Computed values

We ran MACE-MPA-0 (machine-learned potential) on MnFePt2 in Pmmm and found that its bulk modulus is 194 GPa.
We ran DFT (PBEsol) on Sr2HfRuO6 in P4/mmm (remark: not the ground state) and found that its density is 7.107 g/cm³, its mean distance to the nearest neighbour is 2.148 Å, its lattice constant a is 4.005 Å, its lattice constant c is 8.023 Å and its mean distance from the Ru site to its 6 nearest neighbours is 1.990 Å.
When ordered Hf0.5Zr0.5O2 in I4_1/a is calculated with DFT (PBE), the volume is 11.4 Å³ per atom.
When a 2D form of PbO is calculated with hybrid DFT (HSE06), the ionization energy is 5.29 eV.
We ran PBE+U on Sr5Ni2Cr3O14 in C2/m and found that its magnetic moment is 0.17 μB per atom.
We ran DFT (PBE) on ordered Ta0.5Nb0.5W in C2/m (C2/m configuration, 44% heteroatomic pairs) and found that its volume is 17.0 Å³ per atom.
We ran hybrid DFT (HSE06) on YGaN2 in P3m1 (+2.4% (0001) biaxial strain) and found that its calculated band gap is 1.68 eV.
We ran PBE+U on Sr3V2O5F2 in I4/mmm and found that its largest spin moment on one atom is 1.810 μB.
We ran DFT (r2SCAN) on chalcopyrite AgInS2 in I-42d (-3% biaxial strain in the (110) plane) and found that its strain normal to the (110) plane is 3.322 %.
We ran MACE-MPA-0 (machine-learned potential) on Pd2Ni6GeSi7 in Pm and found that its bulk modulus is 154 GPa.
When Pb3Se2Te in P-3m1 (+0.75% (0001) biaxial strain) is calculated with GFN1-xTB (tight binding), the lowest optical phonon at the zone centre (negative if imaginary) is -57.51 cm⁻¹.
We ran PET-OMAD-S+D3(BJ) (machine-learned potential) on hexagonal GaS (uniaxial strain ε = -1.5% along [1-100]) and found that its energy relative to the unstrained cell is 1.419 meV/atom and its uniaxial stress, positive in tension is -1.502 GPa.
We ran PET-MAD-S 1.6 (machine-learned potential) on BaCaW2O8 in I-4 and found that its shear modulus (Hill average) is 29.69 GPa, its Young's modulus (Hill average) is 78.61 GPa, its elastic constant C11 is 120.2 GPa, its elastic constant C12 is 62.79 GPa, its elastic constant C13 is 51.02 GPa and its elastic constant C33 is 104.0 GPa.
When AsGa2AlN4 in P-42m is calculated with DFT (PBEsol), the lowest optical phonon at the zone centre (negative if imaginary) is 137.3 cm⁻¹.
We ran PBE+D3 on ordered Zn0.25Cd0.75Te in P-43m and found that its calculated band gap is 0.79 eV.
When Zn2SSe in R3m (+1.6% uniaxial strain along [0001]) is calculated with HSE06@PBE, the calculated band gap is 2.48 eV.
We ran SevenNet-0 (machine-learned potential) on LuKTe2 in I4/mcm and found that its shear modulus (Hill average) is 6.30 GPa, its Young's modulus (Hill average) is 16.50 GPa, its elastic constant C11 is 21.37 GPa, its elastic constant C12 is 6.77 GPa, its elastic constant C13 is 7.26 GPa and its elastic constant C33 is 55.62 GPa.
We ran PET-OMat-S (machine-learned potential) on ordered Fe3Ge0.5Si0.5 in P4/mmm and found that its bulk modulus is 164 GPa.
When CdZnSe2 in P3m1 is calculated with DFT (PBE), the electron effective mass is 0.08 electron masses.
We ran optB88-vdW on AlNbTe4 in I222 (+4.5% shear strain between [010] and [001]) and found that its energy relative to the unstrained cell is 1.751 meV/atom and its shear stress is 0.345 GPa.
When Eu3Rh2Si2 in Pbcm is calculated with PBE+U, the volume is 23.1 Å³ per atom.
We ran RPBE on NbAsO5 in P4/nmm (uniaxial strain ε = +2% along [110]) and found that its calculated smallest direct gap is 2.961 eV.
We ran DFT (PBEsol) on Na2La2Si3O10 in I4/mmm and found that its bulk modulus is 156 GPa.
When GeSiS2Se2 in C2 (C2 order with 50% unlike pairs) is calculated with PET-OMAD-S (machine-learned potential), the volume is 24.5 Å³ per atom.